{"compound": "α-cristobalite SiO2(101) with single silanols (one OH per surface Si) at 4.9 per nm²", "system": "reaction O-Sb(OEt)2* + H → O-Sb(OEt)* + EtOH (ligand's removal by a hydrogen atom; following O-H* + Sb(OEt)3 → O-Sb(OEt)2* + EtOH; the grafted Sb is bonded to one O of the surface), 1.63 nm² surface cell", "method": "transition-state theory on rev-vdW-DF2//r²SCAN+rVV10", "remark": "not checked against measurements; a lower path may exist", "decadic logarithm of the rate per available site in 1/s, from the gas phase over the barrier, at 1 Torr and 100 °C": 1.5, "decadic logarithm of the rate per available site in 1/s, from the gas phase over the barrier, at 1 Torr and 200 °C": 2.2, "decadic logarithm of the rate per available site in 1/s, from the gas phase over the barrier, at 1 Torr and 300 °C": 2.7, "decadic logarithm of the rate per available site in 1/s, from the gas phase over the barrier, at 1 Torr and 400 °C": 3.0}